Hf,C-codoped wurtzite Al0.75Sc0.25N with 4.17% of the cation sites occupied by Hf and 4.17% of the anion sites by C, zero pressure, one Al34Sc12Hf2C2N46 SQS by HSE06 on r²SCAN+rVV10 geometries (remark: this method missed its lab check) -> theoretical E_g (counting any defect levels) 3.9 eV